monoclinic hafnium oxide, S_O-Zr_Hf, charge +2, on the O site with 3 Hf at 2.04 to 2.14 Å, atom: S with 1 O at 1.71 Å, 1 Zr at 2.50 Å and 4 Hf at 2.51 to 3.34 Å, part of the defect | PBEsol ΔSCF on r²SCAN geometries (remark: such values missed their lab check, which had only other elements) | S 2p core-level binding energy shift relative to substitutional S on the O site in charge state 0: 2.96 eV